Q: What does HSE06 on r2SCAN geometries give for an In atom (bonded to 6 O; to 5 O without the defect; 2.78 Å from the defect) at interstitial H (charge -1; as a hydroxyl; nearest metals Ga at 2.5 Å, In at 2.6 Å, In at 2.8 Å, In at 2.8 Å and In at 3.1 Å) in amorphous InGaZnO4 of low density (5.24 g/cm³) (remark: such values missed their lab check, which had only other elements; a learned potential made the glass; metals trap two of the electrons, and in HSE06 such forms are almost never as stable as charge +1)?
A: The C_Q(¹¹⁵In) is 236 MHz.

Task: estimate the DFT-LDA result for polar orthorhombic (Pca21) Hf0.5Zr0.5O2 with Gd on 6.25% of the cation sites and compensating vacancies on 1.56% of the O sites (clamped to the polar phase's (001) plane at -1% biaxial strain, in its own lowest orientation, one quasi-random Hf15Zr15Gd2O63 cell) (remark: not checked against measurements).
Answer: film energy relative to the polar orthorhombic phase (Pca2_1) film 0.0 meV per formula unit

Q: What does r2SCAN+rVV10 give for the reaction O-H* + (O)2Hf(NEtMe)2* → (O)3Hf(NEtMe)* + HNEtMe (later ligand exchange; following O-H* + Hf(NEtMe)4 → O-Hf(NEtMe)3* + HNEtMe and then O-H* + O-Hf(NEtMe)3* → (O)2Hf(NEtMe)2* + HNEtMe; the grafted Hf is bonded to three O of the surface) on hydroxylated monoclinic HfO2(001), with 7.6 bridging OH per nm² (1.06 nm² cell) (remark: not checked against measurements; may be largely strain)?
A: The net reaction energy to the desorbed, separated products is 0.93 eV, the ΔE_rxn (adsorbed products, before desorption) is -0.38 eV and the desorption energy of the gaseous product is 1.30 eV.

Q: What does HSE06 on r2SCAN geometries give for Al migration by the interstitial mechanism in Ti2CN [I41/amd] (an ordered alloy) (remark: not checked against measurements; a hybrid on so coarse a k-mesh is unreliable in a metal)?
A: The diffusion barrier along [100] is 1.24 eV.

Task: estimate the PBEsol on HSE06 geometries result for a Si dangling bond (backed by three O) with As in place of the Si (charge 0; 3.0 Å into the amorphous SiO2 from the interface; nearest its centre are As at 0.0 Å, O at 1.8 Å and O at 1.8 Å) in a stack of SiO2/Si(001) stack (remark: atoms' shifts narrowly missed their lab check; one small model of the interface).
Answer: defect-induced O 1s BE shift in the initial-state approximation (one atom, 3.6 Å from the defect center) 0.03 eV, defect-induced O 1s XPS binding energy shift in the initial-state approximation for the one atom of the lower-valued of 2 types located 3.7 Å from the center of the defect -0.03 eV, defect-induced O 1s XPS binding energy shift in the initial-state approximation, averaged over the 2 atoms forming the higher-valued of 2 sets located 3.7 Å from the center of the defect 0.03 eV, defect-induced O 1s BE shift in the initial-state approximation (one atom, 3.8 Å from the defect center) 0.02 eV, defect-induced Si 2p BE shift in the initial-state approximation (one atom, 3.9 Å from the defect center) 0.01 eV and mean initial-state O 1s core-electron binding energy shift (ΔCEBE) induced by the defect on 2 atoms lying 4.0 Å from its centre -0.03 eV

Q: What does DFT (r2SCAN) give for an O atom (bonded to 1 In, 1 Ga and 1 Zn at 1.86 to 2.13 Å) in non-crystalline In–Ga–Zn oxide with [In]:[Ga]:[Zn] = 1:1:2 (defect-free, quenched sample 5) (remark: such values missed their lab check; a learned potential made the glass)?
A: The NQCC C_Q for ¹⁷O is 4.50 MHz and the quadrupolar asymmetry parameter ηQ is 0.67.

Task: estimate the LAK + defect scattering theory result for off-center substitutional C at the Al site in ruthenium aluminide (RuAl) [Pm-3m] (remark: not checked against measurements).
Answer: dρ_0/dc (c → 0) 6.12 μΩ cm per at.%

Task: estimate the r2SCAN+rVV10 result for the reaction N-H* + HfCp2Cl2 → N-Hf(C5H5)Cl2* + CpH (with that N pulled off the surface, so that the unit has no bond to the surface; HfCp2Cl2 = dichlorobis(cyclopentadienyl)hafnium) on AlN(0001) surface terminated by NH2 on three quarters of the top Al and by NH3 on the remaining quarter (1.00 nm² cell) (remark: not checked against measurements; a product has no bond to the surface, and might desorb; the polar slab has an unscreened field).
Answer: energy of the adsorbed products relative to the separated reactants 1.52 eV, net reaction energy with reactants and products at infinite separation 1.94 eV and desorption energy of the gaseous by-product 0.42 eV

Q: What does ωB97M-V//PBE0-D3(BJ) give for the gas-phase reaction HfHCl3 → HfCl3 + H (remark: not checked against measurements)?
A: The bond dissociation enthalpy (BDE) at 298 K is 320.2 kJ/mol, the ΔG_rxn at 298 K and 1 bar is 287 kJ/mol, the ΔG_rxn at 500 K and 1 bar is 264 kJ/mol and the ΔG_rxn at 700 K and 1 bar is 242 kJ/mol.

Task: estimate the HSE06 ΔSCF on r2SCAN+rVV10 geometries result for a surface O atom (bonded to 2 H and Zr; donating an H bond to O; 0.9 Å above the adsorbate-free surface's top heavy atom) beside reacted acetic acid (split into C2H3O2 (on Zr) and H (on O)) on hydroxylated monoclinic ZrO2(-111), with 4.5 bridging OH per nm² (coverage 0.75 per nm²) (remark: its lab check passed, but had no case like this; other products may be lower).
Answer: O 1s binding energy (referenced to the vacuum level of the adsorbate-free surface, calibrated to one measured line) 538.00 eV and O 1s binding energy shift relative to the substrate peak 3.37 eV

Task: estimate the a collision-limit estimate on r2SCAN-D4//PBE0-D3(BJ) result for the gas-phase reaction B(CF3)Cl2 → BCl2 + CF3 (remark: not checked against measurements).
Answer: upper limit of log10 k∞ (k∞ in s⁻¹) at 200 °C -23.5, upper limit of log10 k∞ (k∞ in s⁻¹) at 300 °C -16.1 and upper limit of log10 k∞ (k∞ in s⁻¹) at 400 °C -11.0

Q: What does DFT (r2SCAN) give for a Ga atom (bonded to 5 O; 2.94 Å from the defect) at interstitial H (charge -1; as a hydroxyl; nearest metals Ga at 2.4 Å, Zn at 2.4 Å, Zn at 2.6 Å, Zn at 2.7 Å and Zn at 2.9 Å) in amorphous In-Ga-Zn oxide (In:Ga:Zn = 2:1:2) (remark: not checked against measurements; a learned potential made the glass; metals trap two of the electrons, and in HSE06 such forms are almost never as stable as charge +1; includes a lasting rearrangement of the glass; without the cell's charged background, about 0.2 eV higher per unit of positive charge; with the core hole its sign may differ)?
A: The initial-state Ga 1s core-level binding energy shift relative to the Ga average in the defect-free film is 0.14 eV and the change in the atom's initial-state Ga 1s binding energy on introducing the defect is 0.16 eV.

Q: What does r2SCAN+rVV10 give for a bilayer of α-In2Se3-type In2S3 (fourfold side up) on α-In2Se3-type In2S3 (fourfold side down) in AbBcA CaBbC stacking (sites lettered from the bottom, anions in capitals) (remark: not checked against measurements)?
A: The energy relative to AbBcA BcAaB stacking is -1.66 meV per unit cell, the perpendicular distance between facing atomic planes of neighbouring layers is 3.016 Å, the ω_shear (rigid layers) is 14.9 cm-1 and the out-of-plane rigid-layer mode frequency is 26.6 cm-1.

Q: What does harmonic transition-state theory on RPBE//rev-vdW-DF2 give for breakdown of CH3NC(CH3)NCH2 already adsorbed on Al/Sc-terminated Al3Sc(111) into CH3CNCH3* and CH2N*?
A: The log10 kf(200 °C) in s⁻¹ is 1.2, the log10 kf(300 °C) in s⁻¹ is 3.1, the log10 kf(400 °C) in s⁻¹ is 4.4, the 300 °C reverse rate constant per site at unit coverages, log10(k/s⁻¹) is 2.1 and the log10 of the fraction of gas-phase collisions with the surface that lead to reaction at 300 °C is -1.4.

Task: estimate the rev-vdW-DF2 result for the sublimation of 2 mol of solid ZnCl2 to 1 mol of gaseous Zn2Cl4 (layered structure, space group P42/nmc, 2 formula units per primitive cell) (remark: this method missed its lab check on differences between like compounds).
Answer: ΔE_ZPE (gas minus crystal) -3.6 kJ/mol

Q: What does HISS give for an O vacancy near the interface of amorphous Al2O3 on amorphous InGa3Zn2O8 (1.3 Å into the amorphous Al2O3 from interface 2, total charge 0, reaction: the O vacancy + H2 → 2 H on its cations) (remark: one path at one site in one model; not checked against measurements)?
A: The forward activation energy is 0.37 eV, the reverse energy barrier is 1.99 eV and the EFS − EIS is -1.62 eV.

Q: What does DFT (PBEsol) give for Hf0.5Zr0.5O2 in the polar orthorhombic Pca2_1 structure with Y replacing 6.25% of the cations and O vacancies on 1.56% (compensating) and 3.12% (uncompensated) of the O sites (stress-free, one quasi-random Hf15Zr15Y2O61 cell) (remark: not checked against measurements)?
A: The B_VRH is 200 GPa and the polycrystalline shear modulus in the Hill approximation is 95 GPa.

Q: What does rev-vdW-DF2 give for the vaporization of solid NbOCl3 to NbOCl3(g) (chain structure, space group P-421m, 4 formula units per primitive cell) (remark: this method missed its lab check on differences between like compounds)?
A: The ΔE_ZPE (gas minus crystal) is -2.9 kJ/mol.

Task: estimate the transition-state theory on rev-vdW-DF2//r2SCAN+rVV10 result for the reaction LaCp3 → C15H14La* + H* (by C-H scission; LaCp3 = tris(cyclopentadienyl)lanthanum) on W (110), bare (1.13 nm² cell, gas at 10 Pa) (remark: this method missed its lab check on sticking probabilities; crowded by its periodic images; the adsorbed molecule has a nearly broken bond).
Answer: log10 of the site-normalized net reaction rate in s⁻¹ at 150 °C, with competing channels neglected 4.1, log10 of the site-normalized net reaction rate in s⁻¹ at 250 °C, with competing channels neglected 4.1, log10 of the site-normalized net reaction rate in s⁻¹ at 350 °C, with competing channels neglected 4.1 and log10 of the site-normalized net reaction rate in s⁻¹ at 450 °C, with competing channels neglected 4.0

Q: What does DFT (r2SCAN) give for Ca on Ga's site next to P on N's site in wurtzite GaN [P63mc] (charge +1, C1 symmetry, local vibrational mode: the 2nd highest of 3, in a phonon gap) (remark: its lab check passed, but had no case like this)?
A: The harmonic vibrational frequency is 454 cm-1 and the harmonic LVM frequency for ¹⁵N instead of ¹⁴N at one nitrogen located 1.82 Å from the defect phosphorus is 444 cm-1.

Task: estimate the B2GP-PLYP-D3(BJ)//ωB97X-D3(BJ) result for the gas-phase ion-pair formation e⁻ + SiH3(NHtBu) → SiH3⁻ + NHtBu⁺ (rearranged) + e⁻ (remark: not checked against measurements).
Answer: thermodynamic threshold (T = 0 K) 7.76 eV

Q: What does rev-vdW-DF2 give for CH3CH(CH3)NCH2 on Ni/Si-terminated NiSi(111) (remark: this method missed its lab check on binding energies)?
A: The harmonic Gibbs free energy of adsorption at 10 Pa and 200 °C is -1.05 eV, the harmonic Gibbs free energy of adsorption at 10 Pa and 300 °C is -0.75 eV and the harmonic Gibbs free energy of adsorption at 10 Pa and 400 °C is -0.46 eV.

Q: What does DFT (r2SCAN) give for Ca/V co-substituted wurtzite AlN with cation-site fractions of 33.3% Ca and 16.7% V (stress-free, one quasi-random Al24Ca16V8N48 cell, single domain) (remark: not checked against measurements)?
A: The C11 is 151 GPa, the C12 is 60 GPa, the C13 is 76 GPa, the C33 is 179 GPa and the C44 is 37 GPa.

Task: estimate the r2SCAN+rVV10 result for monoclinic (P21/c) Hf0.5Zr0.5O2 with Ca on 9.38% of the cation sites and compensating vacancies on 4.69% of the O sites (stress-free, one quasi-random Zr15Hf14Ca3O61 cell).
Answer: tr(ε^S)/3 (static, relative) 17.8, smallest principal component of the clamped static dielectric tensor 15.6, intermediate principal low-frequency dielectric constant at constant strain, ionic plus electronic 18.3 and highest principal static relative permittivity at constant strain 19.5